First-principles data

Crystal & Symmetry & Theory & Shear modulus [GPa] & Young's modulus [GPa] \\
\hline
Ag2HgGeSe3S & P1 & r2SCAN+rVV10 & 14 & 37 \\